Simulation summary

Zn_2 supported on the 0.25 ML (2×2) phase of hcp-bound O on Ru(0001) (best structure from the search, no reaction with the substrate) was studied in r²SCAN+rVV10 (remark: this method missed its lab check; the slab's magnetism may be an artefact), where its binding energy per atom relative to isolated adatoms (positive = bound) equals 0.17 eV, its dissociation energy for loss of one atom as an isolated adatom equals 0.35 eV, its energy per atom relative to the bulk metal equals 0.03 eV and its binding energy per atom relative to free atoms (positive = bound) equals 1.66 eV.
Within HSE06 ΔSCF, an O atom (bonded to 3 Al at 1.77 to 1.83 Å; 2.3 Å from the defect's centre; 3.7 Å into the amorphous Al2O3 from the interface) at an O vacancy (charge 0; 3.1 Å into the amorphous Al2O3 from the interface) in a stack of amorphous HfO2 film on amorphous Al2O3 (remark: atoms' shifts narrowly missed their lab check; one small model of the interface) is found to have a ΔBE(O 1s) vs. the interior mean of defect-free amorphous Al2O3 of 0.15 eV.
Within DFT-HSE06, an N vacancy with added 2 F near the interface of Si3N4 on the polar faces of Al0.25Ga0.75N (1.4 Å into the Al0.25Ga0.75N from interface 1, the metal face, (0001), of Al0.25Ga0.75N against Si3N4) (remark: one site in one model; not checked against measurements) is found to have a passivation reaction energy relative to F2 molecules, with the Fermi level at Al0.25Ga0.75N midgap (negative if exothermic) of -7.06 eV and a passivation reaction energy (negative if exothermic) from 2 HF, releasing H2 (Fermi level at mid-gap of Al0.25Ga0.75N) of -1.25 eV.
An O atom (bonded to 1 Ga and 3 Zn; to 3 Zn without the defect; 2.57 Å from the defect) at an O vacancy with one H 2.8 Å away (charge -1; as H on metal; the missing O was bonded to 1 Ga and 2 Zn; the metals nearest to the vacant site are Zn at 1.5 Å, Ga at 1.6 Å, Zn at 1.9 Å, Zn at 3.2 Å and Zn at 3.5 Å) in gallium zinc oxide (amorphous, 1 Ga per 5 Zn) was studied in LAK on r²SCAN geometries (remark: such values missed their lab check; a learned potential made the glass; metals trap two of the electrons, and in HSE06 such forms are almost never as stable as charge +1; the sign means little, as η is near 1), where its oxygen-17 quadrupolar coupling C_Q equals 2.20 MHz.
B(i) migration in Zr (zirconium) in P63/mmc, no. 194 was studied in r²SCAN+rVV10 on rescaled r²SCAN geometries (remark: the same calculation in r2SCAN missed its lab check on diffusivities), where its migration barrier for 3D diffusion without ZPE correction equals 1.63 eV and its energy barrier to diffusion in 3D with zero-point vibrational energy from r2SCAN equals 1.60 eV.
Within DFT-PBEsol, Cu6Sn5 in C2/c (η′-phase structure, axes b < c < a, β = 98°, in shear on (110) along [1-10], other stresses relaxed) (remark: the same calculation in r2SCAN missed its lab check; earlier instabilities weren't tested) is found to have a theoretical shear strength at the first true-stress peak of 5.61 GPa.
Within r²SCAN-D4/SMD//B3LYP-D4, acid hydrolysis of the Si–O bond in the SiGe cluster model SiH2(GeH3)-OH by aqueous H3O⁺ (microsolvated by 3 extra waters, 1 mol/L etchant, associative route) (remark: this method missed its lab check; probably too high, as the hydronium must stay beside the bond) is found to have a Gibbs energy of activation at 25 °C taken as the largest increase from the reactants or any preceding minimum of 50.0 kJ/mol and a log10 of the reaction rate per bond in 1/s from the Eyring equation at 25 °C with 1 M etchant of 4.0.
Within r²SCAN+rVV10, Sr-doped tetragonal (P42/nmc) Hf0.5Zr0.5O2 with Sr on 3.12% of cation sites and compensating vacancies on 1.56% of O sites (0% biaxial strain relative to the polar phase's (111) plane, lowest-energy orientation for this phase, one Zr16Hf15SrO63 SQS cell) is found to have an effective coordination number of Sr of 7.1, an average length of bonds to Sr of 2.462 angstrom and an average length of bonds to Hf of 2.130 angstrom.